Simulation summary

## Ca6Au2S (space group P21/c)
r2SCAN results
free-carrier plasma frequency: 2.41 eV
√⟨v_F²⟩: 3.24 ×10⁵ m/s
electrical resistivity times electron MFP: 29.4 ×10⁻¹⁶ Ω m²
ω_p,min: 2.18 eV
largest principal value of ω_p: 2.54 eV
resistivity–mean free path product along the best axis: 26.6 ×10⁻¹⁶ Ω m²

## Ba2Ir2InSn3 intermetallic (space group #8)
r2SCAN results
free-carrier plasma frequency: 3.50 eV
√⟨v_F²⟩: 4.98 ×10⁵ m/s
electrical resistivity times electron MFP: 21.0 ×10⁻¹⁶ Ω m²
ω_p,min: 2.77 eV
largest principal value of ω_p: 4.39 eV
resistivity–mean free path product along the best axis: 14.1 ×10⁻¹⁶ Ω m²

## Ac4NiRhBr2 (space group P2/m)
r2SCAN+rVV10 results
free-carrier plasma frequency: 2.70 eV
√⟨v_F²⟩: 4.43 ×10⁵ m/s
electrical resistivity times electron MFP: 31.5 ×10⁻¹⁶ Ω m²
ω_p,min: 0.86 eV
largest principal value of ω_p: 3.28 eV
resistivity–mean free path product along the best axis: 21.5 ×10⁻¹⁶ Ω m²

## strontium ruthenium osmium phosphide SrRuOsP2 (space group #119)
r2SCAN results
free-carrier plasma frequency: 3.73 eV
√⟨v_F²⟩: 5.51 ×10⁵ m/s
electrical resistivity times electron MFP: 20.4 ×10⁻¹⁶ Ω m²
ω_p,min: 3.30 eV
largest principal value of ω_p: 3.93 eV
resistivity–mean free path product along the best axis: 18.9 ×10⁻¹⁶ Ω m²

## palladium tin arsenide PdSn4As2 (space group #12)
r2SCAN+rVV10 results
free-carrier plasma frequency: 4.51 eV
√⟨v_F²⟩: 9.07 ×10⁵ m/s
electrical resistivity times electron MFP: 23.6 ×10⁻¹⁶ Ω m²
ω_p,min: 1.75 eV
largest principal value of ω_p: 5.93 eV
resistivity–mean free path product along the best axis: 13.9 ×10⁻¹⁶ Ω m²

## ThGa2 (space group I41/amd)
r2SCAN results
free-carrier plasma frequency: 1.82 eV
√⟨v_F²⟩: 4.91 ×10⁵ m/s
electrical resistivity times electron MFP: 78.1 ×10⁻¹⁶ Ω m²
ω_p,min: 1.75 eV
largest principal value of ω_p: 1.86 eV
resistivity–mean free path product along the best axis: 75.3 ×10⁻¹⁶ Ω m²

## Ta3NbZn8 (space group P3m1)
r2SCAN results
free-carrier plasma frequency: 2.58 eV
√⟨v_F²⟩: 3.34 ×10⁵ m/s
electrical resistivity times electron MFP: 28.8 ×10⁻¹⁶ Ω m²
ω_p,min: 2.39 eV
largest principal value of ω_p: 2.91 eV
resistivity–mean free path product along the best axis: 22.9 ×10⁻¹⁶ Ω m²

## Ca2Au2In3 (space group C2/m)
r2SCAN results
free-carrier plasma frequency: 5.13 eV
√⟨v_F²⟩: 7.17 ×10⁵ m/s
electrical resistivity times electron MFP: 14.7 ×10⁻¹⁶ Ω m²
ω_p,min: 4.25 eV
largest principal value of ω_p: 5.94 eV
resistivity–mean free path product along the best axis: 11.6 ×10⁻¹⁶ Ω m²